DFT results

Calculations on trigonal NPPbZn (11-20) (P3m1) (3.8 Å thin film) with PBE+D3(BJ) yield an electron affinity χ of 4.72 eV. With GGA-PBE, we obtain for orthorhombic Al2As2GaP (010) (Imm2) (18.0 Å thin film) an electron affinity χ of 4.21 eV. Calculations on the (11-20) surface of InGa2Al2Sb5 (R3m) (4.5 Å film) with LDA yield an electron affinity χ of 4.01 eV. With HSE06@PBE, we obtain for trigonal AlGaInP3 (11-20) (P3m1) (5.9 Å thin film) an electron affinity χ of 4.71 eV. Calculations on trigonal AlAsGaN (11-20) (P3m1) (9.0 Å thin film) with GGA-PBE yield an electron affinity χ of 4.62 eV. With HSE03, we obtain for a freestanding sheet of α-bismuth selenide (3 ML) an electron affinity χ of 5.09 eV. With HSE06@PBE, we obtain for the (0001) face of low quartz (silica) (18.4 Å thin film) an electron affinity χ of 4.26 eV. As measured, SiO2 (amorphous) has an electron affinity of 0.9 eV (298 K). Calculations on the (100) surface of Pb5Se3Te2 (C2/m) (12.9 Å film) with HSE yield an electron affinity χ of 3.93 eV. Calculations on anatase-type zirconia (001) (I41/amd) (8.1 Å thin film) with HSE06@PBE yield an electron affinity χ of 1.96 eV. Experimentally, ZrO2 (phase not stated) has an electron affinity of 2.5 eV. With LDA, we obtain for orthorhombic HfO4Sn (100) (Cmmm) (6.8 Å thin film) an electron affinity χ of 6.33 eV. Calculations on trigonal C4Si3Sn (11-20) (P3m1) (8.1 Å thin film) with PBE+D3 yield an electron affinity χ of 4.66 eV. Calculations on the (100) surface of rutile TiO2 (P42/mnm) (4.6 Å film) with PW91 yield an electron affinity χ of 4.80 eV. Experimentally, TiO2 (rutile, P42/mnm) has an electron affinity of 4 eV. With r²SCAN, we obtain for orthorhombic CdO2Zn (010) (Pmn21) (6.1 Å thin film) an electron affinity χ of 5.47 eV. With LAK, we obtain for a freestanding sheet of Pt2S4Se3Sn2Te (remark: doubtful) an electron affinity χ of 4.73 eV. With MS2, we obtain for a freestanding sheet of 1T-tin diselenide (1-layer) an electron affinity χ of 5.10 eV. Experimentally, SnSe2 (P-3m1) has an electron affinity of 5.18 eV (n-type). Calculations on a freestanding sheet of monoclinic Bi3SbTe6 (Cm) (2 ML) with PBEsol+D3 yield an electron affinity χ of 4.34 eV.